Computed values

Calculations on scandium substituting for silicon paired with scandium substituting for silicon in 4H-carborundum (on the quasi-cubic site of Si and the quasi-cubic site of Si, net spin 0 μB at charge 0 and 1 μB at charge -1, in a metastable form at charge -1) with HSE06 + one-dimensional multiphonon theory (remark: the spin is unsure; may be a broken-symmetry spin state; from an extrapolated curve; near or past the s-wave limit, so it only shows fast capture; such values missed their lab check badly, and real capture can be far faster) yield a direct multiphonon hole capture cross-section at 300 K, charge state -1 of 2e-13 cm², a direct multiphonon hole capture cross-section at 150 K, charge state -1 of 3.6e-13 cm², a direct multiphonon hole capture cross-section at 450 K, charge state -1 of 1.4e-13 cm², a nonradiative hole capture coefficient at 300 K, direct multiphonon emission, for a centre initially in charge state -1 of 1.8e-06 cm³/s and an activation energy of the hole capture cross section near 300 K for charge state -1 of -0.02 eV.